Nb8Sn2Ge (space group C2/m)
functional: r²SCAN
imaginary dielectric function ε_2 (interband only) at 0.5 eV: 62
imaginary dielectric function ε_2 (interband only) at 0.75 eV: 54
imaginary dielectric function ε_2 (interband only) at 1 eV: 43
imaginary dielectric function ε_2 (interband only) at 1.25 eV: 35
imaginary dielectric function ε_2 (interband only) at 1.5 eV: 32
imaginary dielectric function ε_2 (interband only) at 2 eV: 28